DFT results

ScGa2AlO6 (R3) by DFT-PBEsol -> a-axis lattice constant 5.025 Å, unit-cell parameter c 13.60 Å, crystal density 5.149 g cm⁻³, avg. NN distance rNN 1.926 Å